Within r²SCAN+rVV10//rev-vdW-DF2, Si2H6* dissociation to SiH3SiH2* + H* on Cl/Mo(110) with 5.3 Cl atoms/nm² (slab cell with a surface area of 1.12 nm²) (remark: not checked against measurements; an adsorbate has partly split; it may split as it lands; the layer rearranges into a higher form than its reference, and a lower one may exist; an adsorbed state may be short-lived) is found to have a reaction energy (each species adsorbed separately) of 0.08 eV.
Within HSE06-D3(BJ)//r²SCAN+rVV10 with a CCSD(T) cluster correction, the etch step (*Si)SiF3 + HF(g) → *SiH + SiF4(g) (HF breaking the last Si-Si back bond; once the site has reacted with 2 HF) on H-terminated Si0.5Ge0.5(100)-(2×1) with one H per dimer atom (reactant geometry at the Si center: r(Si-F) = 1.58, 1.59, 1.59 Å, r(Si-Si) = 2.33 Å, the 2.33 Å bond dissociates, in-plane cell area 1.22 nm²) (remark: not checked against measurements; may include the relief of strain in an etched pit; one random arrangement of the alloy) is found to have a reaction energy (from the separated reactants to the separated products) of -1.50 eV, a reaction energy (from the separated reactants to the adsorbed products, before desorption) of -1.80 eV and a desorption energy of the gaseous product of 0.30 eV.
Within rev-vdW-DF2, the reaction Ir(cyclo[C(CHCH3)CHCHCHCH])* → Ir* + cyclo[C(CHCH3)CHCHCHCH]* on Ir(111) precovered with 5.8 O per nm² (slab cell with a surface area of 1.03 nm²) (remark: this method puts whole depositions too far uphill) is found to have a reaction energy (each species adsorbed separately) of -0.33 eV.
Within optB88-vdW//rev-vdW-DF2, CHCHCHCHCHC* → CHCHCCHCHC* + H* on Ni(111) (remark: not checked against measurements) is found to have a reaction energy (each species adsorbed separately) of 0.10 eV.
The etch step (*Si)GeH2F → *SiH + GeHF(g) (GeHF leaving) on Si(111) with one H bonded to every outermost Si atom (1.15 nm² slab cell) was studied in ωB97M-V//r²SCAN+rVV10 (remark: r2SCAN+rVV10 missed its lab check on desorption; other bonds change too), where its reaction energy (to the separated products) equals 1.41 eV.
Within r²SCAN+rVV10//rev-vdW-DF2, the reaction CH3CH(C)NC(CH3)N* → CH3C(N)N* + CH3CHC* on Co(0001) (remark: not checked against measurements) is found to have a reaction energy (each species adsorbed separately) of -0.38 eV.
The reaction Si-N + HF → Si-F + H-N of one molecule with one Si-N bond in a-SiN:H ([H] = 20 at.%, cell composition Si44N62H26) (one typical reaction site, bond length 1.76 Å, first shell of the attacked Si: 4 N, of the leaving N: 1 H and 2 Si at 103° and 121° to the bond) was studied in rev-vdW-DF2 on r²SCAN+rVV10 geometries (remark: the same calculation in r2SCAN+rVV10 missed its lab check on reaction energies; the glass is a bond-switching model; the attacked bond doesn't fully break), where its reaction energy (from the free gas and the empty glass, negative if favourable) equals 0.26 eV.
the reaction TaI5* + AlH2* → TaI4* + AlH2I* on Al-terminated Al3Ta(110) was studied in r²SCAN+rVV10//rev-vdW-DF2 (remark: this method puts whole depositions too far uphill), where its reaction energy (each species adsorbed separately) equals -1.74 eV.
The etch step *AlF + *F → AlF2(g) (the Al is an adatom, and takes F from the terrace) on RuAl(110) with 9.0 F per nm² on the terrace (1.00 nm² slab cell) was studied in RPBE//r²SCAN+rVV10 (remark: not checked against measurements; its electronic state is in doubt; r2SCAN+rVV10's magnetism here may be an artefact; the open-shell product is less sure), where its reaction energy (to the separated products) equals 1.68 eV and its desorption energy of the gaseous product equals 2.12 eV.
The etch step HBr(g) → Br (on 1 Ti) + H (on 1 O) (HBr splitting its H-Br bond, starting over Ti and O) on bare anatase TiO2(001) (1.28 nm² slab cell) was studied in ωB97M-V//r²SCAN+rVV10 (remark: not checked against measurements), where its reaction energy (from the separated reactants to the product) equals -2.20 eV.
the decomposition of adsorbed SiHN(C(CH3)(NCH3))(CH3) to adsorbed N,N'-dimethylacetamidinate and adsorbed SiH over Cu(111) (Me-amd: N,N'-dimethylacetamidinate) was studied in RPBE//rev-vdW-DF2 (remark: not checked against measurements), where its reaction energy (each species adsorbed separately) equals 0.37 eV.
Within r²SCAN+rVV10, the reaction Si-O + HF → Si-F + H-O of one molecule with one Si-O bond in Al2SiO5 in non-crystalline form (for one 1.58 Å Si–O bond chosen for a low-energy transition state, attacked Si bonded to 4 O, leaving O bonded to 1 Si and 1 Al with a bond angle of 142°) (remark: this method missed its lab check on reaction energies; a learned potential made the glass; other bonds change too; the search is unsure in glasses with a metal; the attacked bond doesn't fully break) is found to have a reaction energy (from the free gas and the empty glass, negative if favourable) of -0.54 eV.